First-principles data

[DFT (r2SCAN)] 4H-SiC, substitutional F impurity at the C site (F_C), 4H host, defect of charge -1 at the C site having 4 Si atoms between 1.88 and 1.90 Å away (remark: such values missed their lab check): initial-state C 1s ΔBE referenced to the defect-free host (1 atom, distance to defect center 2.6 Å, algebraic minimum over 2 nonequivalent sites at that distance) = -0.47 eV, initial-state C 1s core-level binding energy shift relative to the pristine crystal, averaged over 2 atoms at 2.6 Å from the defect center (higher value of 2 inequivalent site types at that distance) = -0.30 eV, initial-state C 1s core-level binding energy shift relative to the pristine crystal for an atom 2.9 Å from the defect center = 0.10 eV, initial-state C 1s core-level binding energy shift relative to the pristine crystal for an atom 3.0 Å from the defect center = 0.06 eV, initial-state C 1s core-level binding energy shift relative to the pristine crystal for an atom 3.1 Å from the defect center = 0.05 eV, initial-state C 1s core-level binding energy shift relative to the pristine crystal for an atom 3.2 Å from the defect center = -0.38 eV